Computed values

BH2F on Mo(110) with 23.2 preadsorbed B atoms per nm², in-plane cell area 1.12 nm² | rev-vdW-DF2 (remark: a bond is so stretched that an adsorbate may be little more than its pieces) | net atoms-in-molecules (AIM) charge of the adsorbate -0.29 e | work function change upon adsorption, ΔΦ 0.05 eV | harmonic ν_max of the adsorbate 2520 cm-1
CH3CH(CH2)NCHCNCCH2* → CH3CH(CH2)NCHCNC* + CH2* reaction on nickel-terminated δ-Ni2Si(100) (axes b < a < c) | harmonic transition-state theory on r²SCAN+rVV10//rev-vdW-DF2 (remark: the same calculation in rev-vdW-DF2 missed its lab check on barriers) | log10 of the forward rate constant in s⁻¹ at 200 °C 0.2 | log10 of the forward rate constant in s⁻¹ at 300 °C 2.4 | log10 of the forward rate constant in s⁻¹ at 400 °C 4.0 | log10 of the site-normalized backward rate constant in s⁻¹ at unit coverages, 300 °C 5.4
two-monolayer pseudomorphic Pt film on Ru(0001) | RPBE (remark: the added element's arrangement is assumed) | work function φ 5.6 eV
the gas-phase reaction Bi(OH)3 → Bi(OH)2 + OH | a collision-limit estimate on PBE0-D3(BJ) (remark: not checked against measurements) | log10 of the upper limit to the high-pressure-limit rate constant (s⁻¹) at 200 °C -17.1 | log10 of the upper limit to the high-pressure-limit rate constant (s⁻¹) at 300 °C -10.9 | log10 of the upper limit to the high-pressure-limit rate constant (s⁻¹) at 400 °C -6.6
amorphous ternary oxide containing indium and gallium in a mole ratio of 1 to 2, In atom (bonded to 6 O at 2.07 to 2.53 Å), sample 1, generated by quenching, no defect introduced | LAK on r²SCAN geometries (remark: such values missed their lab check, which had only other elements; a learned potential made the glass) | ¹¹⁵In quadrupole coupling C_Q (eQV_zz/h) 241 MHz
h-BN (space group P63/mmc), Ni on B's site | r²SCAN+rVV10 | Bader charge of the Ni atom in charge state -1 1.00 e | Bader charge of the Ni atom in charge state -2 0.76 e
gas-phase dissociative ionization e⁻ + SnH(vinyl) → SnH + C2H3⁺ + 2 e⁻ | r²SCAN-D4//ωB97X-D3(BJ) (remark: not checked against measurements) | thermodynamic threshold energy at 0 K 11.28 eV
Cu2O(100) with 5.6 bridging OH per nm² (a model of copper's native oxide), reaction [C4H9S]* + Ru(EtCp)2 → EtCp* + [C4H9S]Ru(EtCp) (Ru(EtCp)2 = bis(ethylcyclopentadienyl)ruthenium) at a full inhibitor layer of butanethiol (bound by BuSH + OH* → C4H9S* + H2O; 5.6 per nm²), 1.43 nm² cell, gas at 10 Pa | transition-state theory on HSE06-D3(BJ)//r²SCAN+rVV10 (remark: not checked against measurements; a surface atom is drawn up, over an unknown barrier; an inhibitor lifts off the surface, over an unknown barrier; crowded by its periodic images; from a constrained structure, not a true saddle; the final products' energy is unknown; with estimated vibrations) | log10 of the net rate per site in s⁻¹ at 150 °C, ignoring competing reactions -75.5 | log10 of the net rate per site in s⁻¹ at 250 °C, ignoring competing reactions -61.2 | log10 of the net rate per site in s⁻¹ at 350 °C, ignoring competing reactions -51.4